DFT results

PBEsol gives Mg2Cd4Se5Te (Cm) a harmonic mean of the directional hole effective masses of 0.267 m₀.

PBEsol gives Fr₂MgF₄ (No. 139) a harmonic mean of the directional hole effective masses of 1.937 m₀, an isotropic shear modulus μ (Hill approximation) of 15.87 GPa, an E_Hill of 40.64 GPa, an elastic stiffness coefficient c11 of 63.31 GPa and an elastic stiffness coefficient c12 of 31.06 GPa.

AM05 gives SnGe₂SiS₈ (No. 81) (remark: doubtful) a harmonic mean of the directional hole effective masses of 0.640 m₀.

TM gives Ba₂HfOS₃ (No. 71) a harmonic mean of the directional hole effective masses of 0.659 m₀.

HSE06+D3 predicts that Nb₂Mo₂O₁₁ (No. 166) (remark: doubtful) has a harmonic mean of the directional hole effective masses of 2.071 m₀.

r2SCAN predicts that Cd₄At₇Cl (No. 1) has a harmonic mean of the directional hole effective masses of 0.592 m₀, an isotropic shear modulus μ (Hill approximation) of 3.91 GPa, an E_Hill of 9.95 GPa, a highest Γ-point phonon frequency of the simulation cell of 230.6 cm^-1, an excess enthalpy over a mechanical mixture of I-42d CdAt₂ and I-42d CdCl₂ of 5.433 meV/atom and a Poisson's ratio from the Hill-averaged bulk and shear moduli of 0.272.

OFR2 predicts that AuN₂Te (No. 2) (remark: doubtful) has a harmonic mean of the directional hole effective masses of 2.034 m₀.

LDA gives ZrS₂ (No. 166) a harmonic mean of the directional hole effective masses of 0.649 m₀.

r2SCAN gives Rb₄K₄Ag₄As₃P (No. 8) (remark: doubtful) a harmonic mean of the directional hole effective masses of 2.703 m₀.

PBEsol predicts that ordered Hg₀.₄Zn₀.₆S (No. 44) has a harmonic mean of the directional hole effective masses of 0.673 m₀, an isotropic shear modulus μ (Hill approximation) of 25.28 GPa, an E_Hill of 67.67 GPa, a Poisson's ratio from the Hill-averaged bulk and shear moduli of 0.338 and a longitudinal acoustic velocity (polycrystalline average) of 4.197 km s⁻¹.

r2SCAN predicts that Na3LuCl6 (R-3) has a harmonic mean of the directional hole effective masses of 1.177 m₀.

r2SCAN gives ordered Si₀.₂₅Ge₀.₇₅C (No. 8) a harmonic mean of the directional hole effective masses of 0.502 m₀ and an excess enthalpy over a mechanical mixture of P63mc SiC and P63mc GeC of 9.360 meV/atom.

r2SCAN gives Cs₂MgBr₂Cl₂ (No. 139) a harmonic mean of the directional hole effective masses of 1.951 m₀, an isotropic shear modulus μ (Hill approximation) of 8.17 GPa, an E_Hill of 21.49 GPa, an elastic stiffness coefficient c11 of 36.24 GPa, an elastic stiffness coefficient c12 of 15.94 GPa and an elastic stiffness coefficient c13 of 9.33 GPa.

LDA gives Rb₂LiCrBr₆ (No. 164) (remark: doubtful) a harmonic mean of the directional hole effective masses of 3.334 m₀.

r2SCAN predicts that a 2D sheet of Ge₃S₂I₂ (No. 12) (number of layers: 2) (remark: doubtful) has a harmonic mean of the directional hole effective masses of 0.141 m₀.

r2SCAN+D3(BJ) gives a 2D sheet of Mg₃Sn₅O₈ (No. 35) (number of layers: 2) a harmonic mean of the directional hole effective masses of 1.005 m₀.

r2SCAN+rVV10 gives Ti₃Pt₂NiSi₃ (No. 44) a harmonic mean of the directional hole effective masses of 1.174 m₀.

r2SCAN+rVV10 gives Pd₂SiGeSe₆ (No. 8) a harmonic mean of the directional hole effective masses of 1.221 m₀, an optical transition energy (median) of 3.774 eV and an excess enthalpy over a mechanical mixture of C2/m PdGeSe₃ and C2/m PdSiSe₃ of 0.797 meV/atom.

rev-vdW-DF2 gives Ge₂SbAsF₁₀ (No. 1) (remark: doubtful) a harmonic mean of the directional hole effective masses of 4.958 m₀.

r2SCAN gives Zn₃SiGe₂P₆ (No. 5) a harmonic mean of the directional hole effective masses of 0.233 m₀, an isotropic shear modulus μ (Hill approximation) of 56.27 GPa, an E_Hill of 139.1 GPa, an excess enthalpy over a mechanical mixture of P-4m2 ZnGeP₂ and P-4m2 ZnSiP₂ of -0.524 meV/atom, a Poisson's ratio from the Hill-averaged bulk and shear moduli of 0.236 and a longitudinal acoustic velocity (polycrystalline average) of 6.433 km s⁻¹.

WC predicts that Ag₃ScAl₂O₆ (No. 12) (remark: doubtful) has a harmonic mean of the directional hole effective masses of 2.482 m₀.

LDA predicts that Cs4H3Br (Pmmm) (remark: doubtful) has a harmonic mean of the directional hole effective masses of 0.696 m₀.

r2SCAN+D3(BJ) predicts that a sheet of Ca2HgBr6 (C2/m) (4 layers) (remark: doubtful) has a harmonic mean of the directional hole effective masses of 0.852 m₀.

PBEsol predicts that BaInAlTe₄ (No. 125) has a harmonic mean of the directional hole effective masses of 0.729 m₀.

r2SCAN+D3(BJ) gives a 2D sheet of Hf₃TiS₄Se₄ (No. 8) (number of layers: 2) a harmonic mean of the directional hole effective masses of 0.199 m₀.

GLLB-SC predicts that Ga₂Te₂Se (No. 9) has a harmonic mean of the directional hole effective masses of 0.364 m₀.

HLE17 gives Ba2RaAl3Si3H3 (R3) a harmonic mean of the directional hole effective masses of 1.050 m₀ and an optical transition energy (median) of 3.275 eV.

PBEsol gives Cd5S2SeTe2 (Cm) (remark: doubtful) a harmonic mean of the directional hole effective masses of 0.148 m₀.

r2SCAN predicts that LiCuAlGaSe₄ (No. 82) (remark: doubtful) has a harmonic mean of the directional hole effective masses of 0.623 m₀.

r2SCAN gives La₂NSeF (No. 12) (remark: doubtful) a harmonic mean of the directional hole effective masses of 1.657 m₀.

r2SCAN gives BeZnTe₂ (No. 122) a harmonic mean of the directional hole effective masses of 0.275 m₀.

PBEsol gives In₄Al₅Ga₃P₆As₆ (No. 1) a harmonic mean of the directional hole effective masses of 0.220 m₀ and an excess enthalpy over a mechanical mixture of P1 In₂Ga₄P₃As₃ and P1 In₂Al₄P₃As₃ of 2.691 meV/atom.